DFT results

gaseous Mg(OH)(OtBu), name: (tert-butoxo)(hydroxo)magnesium by ωB97M-V without VV10//ωB97X-D3(BJ) (remark: not checked against measurements) -> isotropic static electronic polarizability 11.9 Å³
amorphous ternary oxide containing indium and gallium in a mole ratio of 3 to 1, O atom (neighbours In at 2.09 Å (which has 6 O), In at 2.12 Å (6 O), In at 2.18 Å (6 O), In at 2.31 Å (5 O)), defect-free, quenched sample 1, 1 eV broadening, energy scale calibrated to ZnO's measured peak by r2SCAN with half a core hole (remark: such values missed their lab check; a learned potential made the glass) -> photon energy at which the O K-edge absorption cross section first reaches 0.25 Mb 531.86 eV, spectral centroid E_c of the oxygen K-edge absorption in the range 528 to 548 eV 538.57 eV, O K-edge XAS peak position (1st of 2 peaks) 533.8 eV, O K-edge NEXAFS peak energy (2nd peak out of 2) 538.6 eV